formula  symmetry  system  theory  remark  result
W interstitial in a-Zr2Al2O7  -  E_F at midgap  r2SCAN+rVV10 on r2SCAN geometries  not checked against measurements; a learned potential made the glass  ground-state charge state 5 e
carborundum  P63mc  Fe on Si's site at the Si core of the basal 90° Shockley partial, 4H polytype, Burgers vector 1/3⟨1-100⟩, line along ⟨11-20⟩, glide plane (0001), core structure: glide set, with the double-period reconstruction, one defect per 12.3 Å of line  HSE06 on r2SCAN geometries  not checked against measurements  thermodynamically stable defect charge state at the core, midgap Fermi level 0.00 e; most stable charge state in the bulk with the Fermi level at mid-gap -1 e; charge transition level ε(+2/+1) at the dislocation core, relative to the bulk VBM 0.75 eV; charge transition level ε(+1/0) at the dislocation core, relative to the bulk VBM 0.82 eV; charge transition level ε(0/-1) at the dislocation core, relative to the bulk VBM 1.95 eV; charge transition level ε(-1/-2) at the dislocation core, relative to the bulk VBM 2.66 eV
elemental silicon  Fd-3m  interstitial Mo at the 90° Shockley partial, Burgers vector 1/6⟨112⟩, line along ⟨110⟩, glide plane (111), core structure: glide set, with the single-period reconstruction, one defect per 15.4 Å of line  HSE06 on r2SCAN geometries  not checked against measurements  thermodynamically stable defect charge state at the core, midgap Fermi level 0.00 e; most stable charge state in the bulk with the Fermi level at mid-gap 0.00 e; charge transition level ε(+1/0) at the dislocation core, relative to the bulk VBM 0.19 eV; ε(+1/0) − E_VBM in the bulk 0.31 eV
an extra Ir atom in amorphous WO3  -  Fermi level at mid-gap  PBEsol on r2SCAN geometries  not checked against measurements; a learned potential made the glass  ground-state charge state 3 e